Simulation summary

Task: estimate the HSE06 ΔSCF result for a Si atom (bonded to 1 B at 2.07 Å and 3 Si at 2.36 to 2.40 Å; bonded to the added B; 0.8 Å into the Si from the interface) at a Si dangling bond (backed by two O and one Si) with B in place of the Si (charge 0; 1.0 Å into the amorphous SiO2 from the interface) in a stack of Si(110) with an overlayer of SiO2 (remark: atoms' shifts narrowly missed their lab check; one small model of the interface; the frozen core made Si's shifts 12% too large in test molecules).
Answer: EB(Si 2p, with defect) − EB(Si 2p, same atom without defect) 0.07 eV